Calculated properties

LuTaN<sub>2</sub>O in Ima2 (lattice fixed to that of LaTaN<sub>2</sub>O) was studied in r2SCAN meta-GGA, where its static permittivity equals 114.4. Within GGA-PBEsol, Cs<sub>2</sub>Ga<sub>2</sub>BrCl<sub>5</sub> in P1 ((001) biaxial strain, ε = -1%) is found to have a static permittivity of 6.1. Be<sub>2</sub>CdZn<sub>2</sub>S<sub>5</sub> in R3m (lattice fixed to that of Be<sub>2</sub>CdZn<sub>2</sub>Se<sub>5</sub>) was studied in GGA-PBEsol, where its static permittivity equals 11.3. Within r2SCAN meta-GGA, tetragonal SiS<sub>2</sub> in I-42d is found to have a static permittivity of 7.1. Within r2SCAN meta-GGA, FrKCl<sub>2</sub> in R-3m is found to have a static permittivity of 5.5. K<sub>2</sub>NaLiS<sub>2</sub> in P-4m2 was studied in GGA-PBEsol, where its static permittivity equals 10.0. Within r2SCAN meta-GGA, MgCd<sub>3</sub>Te<sub>2</sub>SSe in Pm is found to have a static permittivity of 9.3. Al<sub>2</sub>PSb in Pmc2<sub>1</sub> (uniaxially strained by +2.4% along [001], zero transverse strain) was studied in r²SCAN+D3(BJ)-ATM (remark: doubtful), where its static permittivity equals 11.0. ZnSiSbAs in I2<sub>1</sub>2<sub>1</sub>2<sub>1</sub> was studied in r2SCAN meta-GGA (remark: doubtful), where its static permittivity equals 14.4. BaSrCa<sub>2</sub>O<sub>2</sub>S<sub>2</sub> in P3m1 was studied in GGA-PBEsol, where its static permittivity equals 9.7. Within r2SCAN meta-GGA, BSb in P63mc (remark: doubtful) is found to have a static permittivity of 11.1. SrAl<sub>2</sub>S<sub>4</sub> in I422 was studied in r2SCAN meta-GGA, where its static permittivity equals 8.8. Cu<sub>2</sub>CdCl<sub>4</sub> in P-42m (lattice fixed to that of Cu<sub>2</sub>ZnCl<sub>4</sub>) was studied in GGA-PBEsol (remark: doubtful), where its static permittivity equals 7.9. RaCaPd<sub>2</sub>O<sub>6</sub> in P3m1 was studied in GGA-PBEsol, where its static permittivity equals 14.9. Within GGA-PBEsol, CaO<sub>3</sub> in Aea2 is found to have a static permittivity of 9.6. SnCd<sub>4</sub>Se<sub>5</sub> in I-4 ((001) biaxial strain, ε = +2%) was studied in r2SCAN meta-GGA, where its static permittivity equals 12.2.